1. SSiTe in R-3m, #166: vdW-DF-cx density of states within about 0.2 eV of the Fermi energy 0.330 states/eV per atom
2. AsB2N in P-4m2, #115, -0.8% uniaxial strain along [001]: r²SCAN (remark: without LO-TO splitting) highest Γ-point phonon frequency 865 cm^-1
3. AsInO4 in I4_1/a, #88: WC (remark: doubtful) hole effective mass (harmonic mean over directions) 7.725 m_e
4. stannite Cu2CdSnSe4 in I-42m, -2.4% biaxial strain in the (100) plane: r²SCAN lowest zone-center optical phonon frequency (negative if imaginary) 42.41 cm^-1
5. MgPdPtSi in Pmmm, #47: HSE06 density of states within about 0.2 eV of the Fermi energy 0.319 states/eV per atom, average electron speed at the Fermi level 8.715 10⁵ m/s
6. Ga3HfIr3Mg3Ti2 in Imm2, #44: revTPSS (remark: doubtful: it includes the strain energy of another functional's geometry) enthalpy of mixing ΔH_mix from the F-43m end members MgTiIrGa and MgHfIrGa 0.902 meV per atom
7. FeO4Ta in F222, #22: AM05 largest single-site spin moment (m_max) 3.705 μB [experiment: FeO4Ta (P42/mnm): ordered moment 2.96 μB (for Fe, 77 K)]
8. delafossite YCuO2 in R-3m, +4.5% shear strain between [11-20] and [1-100]: r²SCAN mean nearest-neighbour distance 1.928 Å, minimum first-shell coordination distance d_min of Cu 1.816 Å, maximum first-shell bond length around copper 1.816 Å
9. B4P2AsSb in P-4m2: rev-vdW-DF2 atomic volume 13.8 Å³ per atom
10. Se3Sn4Te in R-3m, #166, on the lattice of Pb4Se3Te: HISS theoretical band-gap energy 0.19 eV
11. AlPd9Sn2 in P-3m1, #164: HSE06 bulk modulus B 167 GPa
12. PdSi2 in Fm-3m, #225: r²SCAN atomic volume 16.0 Å³ per atom
13. AgCu2 in P4/nmm, #129: r2SCAN+SOC atomic volume 14.0 Å³ per atom
14. Ba2CuGa2Zn in P-6m2, #187: PET-OMAD-S (machine-learned potential) modulus of rigidity (Hill average) 13.08 GPa, polycrystalline Young's modulus (Hill) 35.26 GPa, elastic stiffness coefficient c11 62.07 GPa, elastic stiffness coefficient c12 37.51 GPa, elastic stiffness coefficient c13 26.18 GPa, elastic stiffness coefficient c33 50.09 GPa
15. W4S3Se5 in P3m1: PET-OMAD-S+D3(BJ) (machine-learned potential) lowest zone-center optical phonon frequency (negative if imaginary) 21.44 cm^-1
16. GeZr3C3Sn in Pmm2: HSE06 (remark: doubtful: it includes the strain energy of another functional's geometry) enthalpy of formation -0.04 eV per atom
17. Ba3O4Pt in I4/mmm, #139, -1% biaxial strain in the (001) plane: LDA lowest zone-center optical phonon frequency (negative if imaginary) -28.68 cm^-1
18. BaCrSO in P21/m: PBEsol enthalpy of formation -1.66 eV per atom
19. Mg3Pd4Ta in P4/mmm, #123, on the lattice of Mg3HfPd4: HSE06 theoretical band-gap energy 0.00 eV
20. AuNiSrZn in R3m, #160: HSE06 theoretical band-gap energy 0.00 eV
21. W3TiN4 in P3m1: HSE06 (remark: doubtful: it includes the strain energy of another functional's geometry) enthalpy of formation -0.33 eV per atom
22. KSSeTl in Ima2, #46, +0.75% uniaxial strain along [010]: HISS+SOC theoretical band-gap energy 2.39 eV
23. AlMoTi in P6_3/mmc, #194: HSE06 (remark: without LO-TO splitting) highest Γ-point phonon frequency 394 cm^-1
24. Ge5Si3 in R3m, +2.4% uniaxial strain along [11-20]: PBEsol atomic volume 21.9 Å³ per atom
25. Ga3In2N5 in Imm2, #44: PBEsol enthalpy of formation -0.30 eV per atom
26. RhRuZnZr in F-43m, #216: r2SCAN-L density of states within about 0.2 eV of the Fermi energy 0.693 states/eV per atom, average electron speed at the Fermi level 4.217 10⁵ m/s
27. AlO6WY in P312, #149: HSE06 theoretical lowest direct bandgap 4.764 eV
28. GaPSeSi in P3m1, #156, on the lattice of GaPSiS: r2SCAN+D3(BJ) theoretical lowest direct bandgap 2.207 eV
29. Rb2CuAuO4 in Amm2: HSE06 atomic volume 21.0 Å³ per atom
30. Mg2Y2AgAu3 in I4mm: HSE06 atomic volume 20.8 Å³ per atom
31. F2Li2O6SeTe in Cm, #8: PBEsol electron effective mass m* 0.79 m_e
32. MgHg3SeTe3 in R3m, +1.6% biaxial strain in the (0001) plane: r²SCAN atomic volume 34.2 Å³ per atom